DFT results

Crystal; Symmetry; Functional; Result
MgBeI4 (magnesium beryllium iodide); I-4; LDA; cell volume per atom 33.9 Å³ per atom
Pb(BF4)F; Cm; r2SCAN; "calculated density 5.28 g cm⁻³; energy relative to the most stable decomposition products 49 meV per atom; cohesion energy 4.76 eV per atom"
intermetallic ZrZnGa; P4/nmm; PBEsol; 300 K nanowire resistivity for a square cross section 8 nm on a side 34.3 micro-ohm cm
barium hexafluoronickelate(IV) (BaNiF6); R-3m; r2SCAN+U; K_0 59 GPa